Calculated properties

| Compound | Case | Theory | Remark | Highest occupied level of the slab relative to vacuum [eV] | Energy of the slab's lowest empty electronic level with the vacuum level at zero [eV] |
|---|---|---|---|---|---|
| methylated amorphous SiO2 (a model of SiOCH), with 2.8 Si-CH3 and 1.4 OH per nm² | full inhibitor layer of 1,3-dimethylimidazol-2-ylidene (bound by IMe + H* → C5H9N2*), 1.45 nm² cell, 0.7 molecules per nm² | r2SCAN+rVV10 | one more molecule would fit; one patch of a glass that a learned potential made; the slab may have a lower form; this layer may not form | -6.06 | -1.47 |